Computed values

Calculations on TiOF2 [C2221] (calculated at 300 K) with r2SCAN+rVV10 yield a frequency below which heat is carried in 100 nm grains (50%) of 85 cm-1 and a frequency below which heat is carried in 100 nm grains (90%) of 522 cm-1.
Calculations on Zn4BeS5 [I-4m2] (calculated at 600 K) with r²SCAN yield a frequency below which heat is carried in 100 nm grains (50%) of 71 cm-1 and a frequency below which heat is carried in 100 nm grains (90%) of 158 cm-1.
Calculations on LaCuMgSe3 [P21/m] (at 300 K) with r²SCAN yield a frequency below which heat is carried in 100 nm grains (50%) of 49 cm-1 and a frequency below which heat is carried in 100 nm grains (90%) of 138 cm-1.
Calculations on La3MgAlSe7 [P63] (calculated at 300 K) with r2SCAN+rVV10 yield a frequency below which heat is carried in 100 nm grains (50%) of 37 cm-1 and a frequency below which heat is carried in 100 nm grains (90%) of 121 cm-1.